crystal; system; functional; remark; ¹⁷O NMR quadrupolar coupling parameter C_Q [MHz]; ηQ
amorphous InGaZnO4 (cooled at 270 K/ps); "O atom (bonded to 1 Ga and 2 Zn; 3.01 Å from the defect) at an O vacancy holding one H (charge -1; as H on metal; the missing O was bonded to 2 In and 2 Ga; nearest metals Ga at 2.1 Å, In at 2.4 Å, Ga at 2.4 Å, In at 2.8 Å and In at 3.2 Å)"; DFT-r2SCAN; "such values missed their lab check; a learned potential made the glass; it may ionize in a larger cell; metals trap two of the electrons, and in HSE06 such forms are almost never as stable as charge +1; includes a lasting rearrangement of the glass"; 4.62; 0.44